Computed values

Q: What does r²SCAN give for MgCoRhGa (F-43m)?
A: The enthalpy of formation is -0.38 eV/atom.

Task: estimate the r²SCAN result for K3Sr2PuO6 (C2/m).
Answer: ΔE to next VB (same spin) 0.00 eV

Task: estimate the r²SCAN result for LaFe2Al9 (I41/amd).
Answer: K0 87 GPa

Task: estimate the r²SCAN result for ScPdAgAu (I-4m2).
Answer: average Bader charge of Sc 1.66 e, average Bader charge of Pd -0.55 e, average Bader charge of Ag -0.27 e and average Bader charge of Au -0.84 e

Task: estimate the r²SCAN result for Ca4AuAl (P21/m).
Answer: plasma energy ħω_p 2.28 eV, root-mean-square Fermi velocity 2.97 ×10⁵ m/s, interconnect figure of merit ρλ 30.9 ×10⁻¹⁶ Ω m², lowest free-carrier plasma energy 2.02 eV, max. plasma freq. 2.56 eV and product of bulk resistivity and mean free path (ρ0λ) along the optimal axis 25.5 ×10⁻¹⁶ Ω m²

Task: estimate the r²SCAN result for SrCa2Au (Pnma).
Answer: NN Ca–Au separation 3.04 Å and NN Sr–Au separation 3.14 Å

Q: What does r2SCAN+rVV10 give for YSnOSe2 (P4/nmm) (remark: metallic, and in good metals electrons carry most of the heat)?
A: The B/G ratio is 1.96, the longitudinal wave velocity is 4.08 km s⁻¹, the shear-wave speed cs is 2.25 km s⁻¹, the vm is 2.51 km s⁻¹, the Debye characteristic temperature is 266 K and the minimal lattice thermal conductivity (k_min) is 0.60 W/(m·K).

Task: estimate the r²SCAN result for Sc2RhIn (P4/mmm).
Answer: electric field gradient Vzz at Sc 0.22 ×10²¹ V/m², Sc-site field-gradient asymmetry parameter 0.00, absolute value of eQV_zz/h at the scandium nucleus 1.20 MHz, frequency of the uppermost Sc NQR line 0.256 MHz, electric field gradient Vzz at Rh 2.62 ×10²¹ V/m² and Rh-site field-gradient asymmetry parameter 0.00

Q: What does HSE give for LaAg(SeO4)2 (P-1)?
A: The theoretical E_gap is 4.28 eV.

Q: What does r²SCAN give for tetragonal CsN3?
A: The ΔE_hull is 0.0 meV atom⁻¹, the atomisation energy per atom is 3.95 eV/atom and the density ρ is 3.32 g/cm3.
Measurements on CsN3 (I4/mcm) find a density of 3.5 g/cm³ (approximate).

Task: estimate the r2SCAN+rVV10 shifted to the HSE06 gap result for AcCuCl4 (I41/a).
Answer: direct absorption edge (α = 1 μm⁻¹) 4.59 eV, theoretical optical absorption onset relative to Eg 0.09 eV, direct absorption edge (α = 10 μm⁻¹) 4.81 eV, direct absorption coefficient at 589 nm 0.00 per μm and limiting efficiency of a 0.5-micrometre-thick solar cell based on the direct absorption spectrum 0.0 %

Task: estimate the r2SCAN+rVV10 result for C18H18Cl2N2O2 (P-1).
Answer: valence-band separation Ev1 − Ev2 0.49 eV

Task: estimate the r²SCAN result for Ba6MgZn2 (Immm).
Answer: cell volume per atom 46.4 Å3/atom

Q: What does r²SCAN give for Hf6Ge2B (P-62m)?
A: The unscreened Drude plasma energy is 3.21 eV, the unscreened plasma energy (minimum over polarisation directions) is 2.18 eV, the energy of the lowest plasmon mode is 18.55 eV, the solar absorptance at zero transmittance is 47 %, the visible transmittance T_vis at a film thickness of 10 nm is 19 % and the width of the hyperbolic region is 0.00 eV.

Q: What does r²SCAN give for ZrTiC (C2/m)?
A: The mean interband ε″ (800–2500 nm) is 30.

Q: What does HSE give for K2CdSi (Cmcm)?
A: The theoretical smallest direct gap is 0.75 eV and the theoretical Eg (with SOC) is 0.42 eV.

Q: What does r2SCAN+rVV10 give for Sc2Se3 (R-3m)?
A: The valence-band separation Ev1 − Ev2 is 0.06 eV.

Q: What does r²SCAN give for Ta13Sn3 (Amm2)?
A: The average Bader charge of Ta is 0.17 e and the average Bader charge of Sn is -0.72 e.

Q: What does r2SCAN+U shifted to the HSE06 gap give for TbMn2O5 (Pbam) (remark: 4f levels left out)?
A: The direct absorption edge (α = 1 μm⁻¹) is 3.39 eV, the theoretical optical absorption onset relative to Eg is 0.30 eV, the direct absorption edge (α = 10 μm⁻¹) is 3.69 eV, the direct absorption coefficient at 589 nm is 0.00 per μm and the limiting efficiency of a 0.5-micrometre-thick solar cell based on the direct absorption spectrum is 2.1 %.

Task: estimate the HSE result for C14H12CdN4OS2 (C2/c).
Answer: theoretical smallest direct gap 4.08 eV and theoretical Eg (with SOC) 4.08 eV

Q: What does r2SCAN+rVV10 give for Ba5Sb2OS (P4/mmm)?
A: The electric field gradient Vzz at Sb is -0.23 ×10²¹ V/m², the Sb-site field-gradient asymmetry parameter is 0.00, the absolute value of eQV_zz/h at the antimony nucleus is 3.04 MHz, the frequency of the uppermost Sb NQR line is 0.913 MHz, the electric field gradient Vzz at O is 5.55 ×10²¹ V/m² and the O-site field-gradient asymmetry parameter is 0.00.

Task: estimate the r2SCAN+rVV10 result for Cs4PoO4 (P-1).
Answer: NN Po–O separation 2.02 Å and NN Cs–O separation 2.92 Å

Q: What does r²SCAN give for Y5ScIn4 (P4/mmm)?
A: The enthalpy of formation is -0.49 eV/atom.

Q: What does r²SCAN give for Mg2Pd5Cu (Pbam)?
A: The Re(ε) at 633 nm is -6.1 and the imaginary relative permittivity (2nk) at 633 nm is 17.

Q: What does r²SCAN give for FeSeS (Pmn21)?
A: The ΔE_hull is 33 meV atom⁻¹, the atomisation energy per atom is 3.77 eV/atom and the density ρ is 6.18 g/cm3.

Task: estimate the HSE result for Co2MnTe6 (C2/m).
Answer: theoretical E_gap 0.00 eV

Q: What does r²SCAN give for Sr2CaRh4Sn3 (P-4m2)?
A: The enthalpy of formation is -0.65 eV/atom.

Q: What does r²SCAN give for Y2Ni4GeAs3 (P-4m2)?
A: The NN Ni–As separation is 2.32 Å, the NN Ni–Ge separation is 2.36 Å and the NN Y–As separation is 3.07 Å.

Q: What does HSE give for Ag2SiP2 (I-42d)?
A: The theoretical smallest direct gap is 0.63 eV and the theoretical Eg (with SOC) is 0.62 eV.

Q: What does r2SCAN+rVV10 shifted to the HSE06 gap give for Cs2TlYBr6 (P21/c)?
A: The direct absorption edge (α = 1 μm⁻¹) is 4.68 eV, the theoretical optical absorption onset relative to Eg is 0.12 eV, the direct absorption edge (α = 10 μm⁻¹) is 4.83 eV, the direct absorption coefficient at 589 nm is 0.00 per μm and the limiting efficiency of a 0.5-micrometre-thick solar cell based on the direct absorption spectrum is 0.0 %.

Q: What does r²SCAN give for Ta2CuZn (P4mm)?
A: The 400–700 nm absorption cross section per volume of a sphere in water in the small-particle limit is 15 μm²/μm³ and the 700–1350 nm absorption cross section per volume of a sphere in water in the small-particle limit is 4.9 μm²/μm³.

Q: What does r²SCAN give for Ni2Pt8Ge (C2/m)?
A: The electronic density of states N(EF) with SO coupling is 0.76 per eV per atom.